First-principles data

PET-OMAD-S (machine-learned potential) run on Rh4Bi4Se3S (space group R3), +0.8% strain applied along the [11-20] axis finished: E_strained − E_unstrained = 0.571 meV per atom, uniaxial normal stress (compression negative) = 1.105 GPa
MACE-MPA-0 (machine-learned potential) run on LaYBi2 (space group R-3m), biaxial ε_∥ = +0.5%, (10-10) plane finished: E_strained − E_unstrained = 0.458 meV per atom, mean in-plane stress (negative in compression) = 0.423 GPa
PET-MAD-S 1.6 (machine-learned potential) run on K2InBiCl6 (space group R3), shear strain of +3.38% between the [11-20] and [0001] directions finished: E_strained − E_unstrained = 1.019 meV per atom, σ_shear = 0.270 GPa
rVV10 run on WMo2Se2Te4 (space group P-6m2), biaxial ε_∥ = -3%, (0001) plane finished: E_strained − E_unstrained = 23.49 meV per atom, mean in-plane stress (negative in compression) = -5.191 GPa
PBEsol+D3(BJ)-ATM+SOC run on BaSi2 (space group P4332), +2.4% biaxial strain in the (001) plane finished: E_strained − E_unstrained = 8.331 meV per atom, mean in-plane stress (negative in compression) = 2.314 GPa
HISS run on Si5C3Ge2 (space group I-4m2), -1.6% biaxial strain in the (001) plane (remark: doubtful) finished: E_strained − E_unstrained = 6.299 meV per atom
r2SCAN+rVV10 run on SrLaAuSTe2 (space group Cmcm), -0.8% biaxial strain in the (001) plane finished: E_strained − E_unstrained = 1.126 meV per atom, mean in-plane stress (negative in compression) = -0.795 GPa
rMS-RPBEl run on ZnTe (space group F-43m), +0.5% uniaxial strain along [111] finished: E_strained − E_unstrained = 0.278 meV per atom, uniaxial normal stress (compression negative) = 0.518 GPa